Calculated properties

r2SCAN meta-GGA predicts that the (0001) facet of shandite-type Pd₃Pb₂Se₂ (half a plane of Pb termination above Se) has a tensile surface stress averaged over directions of 0.7 N/m. r2SCAN meta-GGA gives the (101) facet of orthorhombic ScRhSi₂ (space group Pnma, no. 62) (Sc termination above Si) a tensile surface stress averaged over directions of 2.6 N/m. r2SCAN+rVV10 predicts that the (01-1) surface of C24H24Cl6Cu2N4O8 (space group P-1) (ending in Cl over HCl, Cl, half a plane of C2H2, CH2 and H) has a tensile surface stress averaged over directions of 0.0 N/m. r2SCAN+rVV10 predicts that the (010) facet of monoclinic MgZnSe₂ (space group Cm, no. 8) (MgZnSe₂ termination above MgZnSe₂) has a tensile surface stress averaged over directions of 0.3 N/m. r2SCAN meta-GGA predicts that the (103) facet of tetragonal ScNi₂Si₂ (space group I4/mmm, no. 139) (Ni termination above Si) has a tensile surface stress averaged over directions of 0.8 N/m. r2SCAN+rVV10 gives the (110) facet of tetragonal cesium hydrogen sulfide (CsSH) (space group I4/m, no. 87) (half a plane of Cs₂S₂ termination above H) a tensile surface stress averaged over directions of 0.3 N/m. r2SCAN meta-GGA predicts that the (010) facet of orthorhombic CaLaTi₂O₆ (space group Pmn2₁, no. 31) (2 O termination above La) has a tensile surface stress averaged over directions of 0.8 N/m. r2SCAN+U predicts that the (101) facet of triclinic FeSnF₆ (space group P-1, no. 2) (F termination above 2 F) has a tensile surface stress averaged over directions of 0.2 N/m.